Simulation summary

When the MgMnAu2 (1 1 0) surface (Fm-3m, #225) (4.5 Å film) is calculated with HSE06, the work function is 3.96 eV. When MoPt6Ni5 (Immm) is calculated with PBEsol, the bulk modulus is 260 GPa. When a neutral vacant gold site in MgPtPdAu (Pmmm, #47) (32-atom cell) is calculated with MGGAC, the density of states within about 0.4 eV of the Fermi level is 0.472 states/eV per atom. When Sn substituting for Bi (site 1 of 3) in Bi4Se3O4 (Amm2) (8.33% Sn) is calculated with HSE06, the calculated widest gap near the Fermi level is 1.167 eV and the calculated gap between filled and empty levels is 0.000 eV.